First-principles data

According to r²SCAN's bands fitted to HSE06's (with spin-orbit coupling), BiS$_{2}$ [C2/m] (temperature: 600, bands: hse06, doping: 19) has a band gap of the bands used, in HSE06 with spin-orbit coupling, negative for an overlap of 1.23 eV. According to r²SCAN, CrCo$_{6}$Ga$_{5}$ [P$\bar{3}$m1] has a net magnetic moment of 0.0 μB/atom.